First-principles data

- two-atom system of uncharged As and Hg in free space, lowest of the calculated electronic states: scalar-relativistic r2SCAN highest occupied orbital energy (1.4 Å apart) -5.24 eV, highest occupied orbital energy (1.5 Å apart) -5.14 eV, highest occupied orbital energy (1.6 Å apart) -5.05 eV, highest occupied orbital energy (1.8 Å apart) -4.90 eV, highest occupied orbital energy (2 Å apart) -4.74 eV, highest occupied orbital energy (2.2 Å apart) -4.56 eV
- polarite (PdBi), DFT-r2SCAN optimised structure, b_0 < a_0 < c_0: r2SCAN with spin–orbit coupling product ρλ of resistivity and mean free path (constant mean free path, along a) 14.7 ×10⁻¹⁶ Ω m², product ρλ of resistivity and mean free path (constant mean free path, along b) 14.7 ×10⁻¹⁶ Ω m², product ρλ of resistivity and mean free path (constant mean free path, along c) 18.6 ×10⁻¹⁶ Ω m², product ρλ of resistivity and mean free path (constant mean free path, from the conductivity's mean over directions) 15.8 ×10⁻¹⁶ Ω m²
- LaCu2Si2 (I4/mmm), r2SCAN structure: r2SCAN product ρλ of resistivity and mean free path (constant mean free path, along a) 16.4 ×10⁻¹⁶ Ω m², product ρλ of resistivity and mean free path (constant mean free path, along c) 13.5 ×10⁻¹⁶ Ω m², product ρλ of resistivity and mean free path (constant mean free path, from the conductivity's mean over directions) 15.3 ×10⁻¹⁶ Ω m²
- clean (0001) facet of Ru, RuO4 adsorbed on a full inhibitor layer of acetylacetone (enol) (bound by Hacac → C5H7O2* + ½ H2; 2.5 per nm²), less one molecule per cell,, lateral cell area 1.57 nm², under 10 Pa of gas: transition-state theory on optB88-vdW//r2SCAN+rVV10 (remark: not checked against measurements; with estimated vibrations) log10 of the equilibrium fractional coverage by the intact molecule, ignoring reactions (250 °C) 0.0
- two-atom system of uncharged Zr and Rh in free space, energies in the center-of-mass system, classical scattering by the repulsive branch of the lowest state identified: scalar-relativistic MP2 (remark: not checked against measurements; far from CCSD(T), as second order isn't enough) momentum-transfer cross section (at 100 eV) 4.39 Å², momentum-transfer cross section (at 300 eV) 2.98 Å², momentum-transfer cross section (at 1000 eV) 1.76 Å², momentum-transfer cross section (at 3000 eV) 0.929 Å²
- amorphous ternary oxide containing indium and zinc in a mole ratio of 5 to 1, O atom (bonded to 4 In at 2.12 to 2.52 Å), quenched, defect-free, sample ID 1: LAK on r2SCAN geometries (remark: such values missed their lab check; a learned potential made the glass) quadrupole coupling C_Q of ¹⁷O -1.86 MHz
- La2Zn5Pb (Cmcm), r2SCAN structure, axes a < c < b: LAK ballistic conductance per area (across the (111) plane) 0.348 ×10¹⁵ S/m²
- Cl-terminated Si(100)-(2×1) (one Cl per dimer atom), Hf atom (in HfI3; bonded to 3 I, and to Cl of the surface) of reacted HfI4 (split into ClHfI3 (with Cl from the slab, with no bond to the surface) and I (on Si)), surface coverage 0.85 nm⁻²: HSE06 ΔSCF on r2SCAN+rVV10 geometries (remark: not checked against measurements; other products may be lower; less sure for a transition metal in a compound) core-level Hf 4f7/2 binding-energy shift (relative to Hf bonded to 4 I in gaseous HfI4) -0.74 eV
- amorphous SiOCN with 11 at.% H (Si40O40N18C10H14 model), reaction Si-N + HCl → Si-Cl + H-N of one molecule with one Si-N bond, one reaction site chosen for its low-lying saddle point, scissile bond 1.69 Å, target Si with a first shell of 2 O and 2 N, leaving N with 1 H and 2 Si at 117° and 135° to the scissile bond: r2SCAN+rVV10 (remark: not checked against measurements; the glass is a bond-switching model) energy of the molecule beside the bond before it reacts (relative to the free gas and the empty glass) -0.56 eV
- gas-phase dissociative ionization e⁻ + GeH3(tBu) → GeH2(tBu)⁺ + H + 2 e⁻: ωB97M-V//ωB97X-D3(BJ) (remark: not checked against measurements) thermochemical threshold energy at 0 K 10.50 eV
- amorphous SiO2 with 4.1 OH per nm², O atom (in C2H6HfO2; bonded to C and Hf; accepting an H bond from O; one of 2 alike) of the adsorbed product of the step O-H* + O-Hf(OMe)3* → (O)2Hf(OMe)2* + MeOH (earlier: Hf(OMe)4 monomer binds at O-H and loses OMe as MeOH), coverage 0.69 per nm²: HSE06 ΔSCF on r2SCAN+rVV10 geometries (remark: not checked against measurements; one small patch, and a learned potential made the glass; the surface is metastable, as it has a lower form; the product may have lower forms) core-level O 1s binding-energy shift (relative to O bonded to C and Hf in gaseous Hf(OMe)4) 0.60 eV
- FeSi-type RuSi (P213), Sb on Si's site: DD-RSH-CAM distance from the Sb atom to its nearest neighbour, Ru (charge +1) 2.49 Å, displacement of the Sb atom from the lattice site (charge +1) 0.06 Å, distance from the Sb atom to its nearest neighbour, Ru (charge 0) 2.51 Å, displacement of the Sb atom from the lattice site (charge 0) 0.02 Å
- near-interface H interstitial in the m-HfO2(001)/a-SiO2 stack, 1.5 Å inside a-SiO2 from interface 1, coordinated by 1 O (q = +1) or by 1 Hf and 1 Si (q = -1): HISS (remark: one site in one model; the same calculation in HSE06 missed its lab check) transition level above valence band of monoclinic HfO2 (+1/-1) 4.66 eV
- gas-phase dissociation Cu(dmap)2⁺ → Cu(dmap) + dmap⁺ (rearranged), dmap: 1-dimethylamino-2-propoxo: ωB97M-V//ωB97X-D3(BJ) (remark: not checked against measurements) dissociation energy at 0 K 1.75 eV
- near-interface Si dangling bond with one Si–Si and two Si–O back bonds in a stack of SiO2 on Si0.75Ge0.25(110) coherently strained to Si, 1.4 Å into the amorphous SiO2 from interface 1, total charge 0, reaction: Si-H + HF → Si-F + H2: HISS + transition-state theory with a kT/h prefactor (remark: one path at one site in one model; not checked against measurements) log10 of the zero-point-corrected forward rate per second (at 125 °C) -6.4, log10 of the zero-point-corrected forward rate per second (at 400 °C) 1.7
- MFM capacitor at V = 0 (film: Pca21 Hf0.5Zr0.5O2 (001), both electrodes: Mo (110)), 8 cation planes thick, ordered alloy, bcc Mo strained to fit the film, abrupt single-domain model, polarization counted from cubic fluorite, with 1/2 O removed and 1/2 N added for each outermost cation at its top interface, polarized away from the top interface, at the interface that the polarization points toward: r2SCAN+rVV10 (remark: not checked against measurements; the film reconstructed here) areal density of contacts from the film's Zr to the electrode's Mo 13.9 per nm², shortest length of contacts from the film's Zr to the electrode's Mo 2.79 Å, mean length of contacts from the film's Zr to the electrode's Mo 3.18 Å
- perovskite SrTiO3 with 1 Hf for Ti in 4 formula units, (110) film at -2% biaxial strain, space group P1, pseudocubic axes a ≤ b: r2SCAN+rVV10 (remark: not checked against measurements; for one orientation of the dopants; the cell is polar, so this may be a frozen ferroelectric's response; omits the quantum motion that keeps real SrTiO3 non-polar; includes local shifts around the defects) ionic polarization from formal charges 8.2 μC/cm²
- (100) face of MgO with no preadsorbed species, etch step F2(g) → F (on 1 Mg and 1 O) + F (on 1 Mg) (F2 breaking its F-F bond), cell area 1.41 nm²: r2SCAN+rVV10 zero-point correction to the reaction energy (from the separated reactants to the product) 0.00 eV
- Ir(CH2CHCH2)(CO)3* dissociation into Ir(CH2CHCH2)(CO)2* and CO* on Ir(111): optB88-vdW//rev-vdW-DF2 (remark: this method puts whole depositions too far uphill; a bond is so stretched that an adsorbate may be little more than its pieces; a ligand is bound by another atom than usual) reaction energy (each species adsorbed separately) -0.81 eV
- amorphous oxide with a metal composition of In:Ga:Zn = 2:1:1, Ga atom (bonded to 5 O; to 4 O without the defect; 2.57 Å from the defect) at interstitial H (charge -1; as a hydroxyl; nearest metals In at 2.5 Å, Zn at 2.6 Å, Ga at 2.6 Å, In at 2.6 Å and In at 3.0 Å): r2SCAN (remark: not checked against measurements; a learned potential made the glass; it may ionize in a larger cell; metals trap two of the electrons, and in HSE06 such forms are almost never as stable as charge +1; includes a lasting rearrangement of the glass; without the cell's charged background, about 0.2 eV higher per unit of positive charge; with the core hole its sign may differ) initial-state Ga 1s binding-energy shift (relative to its element's mean in the defect-free film) -0.27 eV, initial-state Ga 1s binding-energy shift (relative to the same atom without the defect) -0.24 eV
- zirconium-doped wurtzite Al0.75Sc0.25N (18.8% of the cation sites) with 6.25% compensating cation vacancies, stress-free, Al24Sc12Zr9N48 SQS supercell, one configuration, monodomain: r2SCAN+rVV10 clamped-ion piezoelectric constant e33 -0.17 C/m², internal-strain part of the piezoelectric constant e33 3.72 C/m², clamped-ion elastic constant C33 346 GPa
- gas-phase dissociative electron attachment e⁻ + MgHEt → MgH + C2H5⁻: CCSD(T)//ωB97X-D3(BJ) (remark: not checked against measurements) thermochemical threshold energy at 0 K 2.66 eV
- solid C4H11ClSi (SMILES C[Si](C)(C)CCl), molecular crystal, space group Pna21, 4 formula units per primitive cell: PBE0-D4//rev-vdW-DF2 (remark: the same calculation in rev-vdW-DF2 missed its lab check on differences between like compounds; melting and decomposition are ignored) log10 of the vapor pressure in Pa (-75 °C) 1.1, log10 of the vapor pressure in Pa (-25 °C) 3.9, log10 of the vapor pressure in Pa (25 °C) 5.6, sublimation temperature at a vapor pressure of 1 Torr 214 K
- Ge–Ge oxidation by H2O2(aq) in the GeH(GeH3)2-GeH3 cluster model of Ge, single-step oxidation in 1 M etchant, 3 extra water molecules treated explicitly: LC-ωPBE-D3(BJ)/SMD//B3LYP-D4 (remark: this method missed its lab check; B3LYP-D4 and ωB97M-V disagree, so the saddle may be misplaced; ωB97M-V's barriers for Ge and SiGe are far above those from measured etch rates) Gibbs energy barrier at 25 °C (largest rise from the reactants or any minimum reached first) 208.7 kJ/mol, log10 of the Eyring rate per bond in s⁻¹ (25 °C, 1 mol/L of etchant) -23.8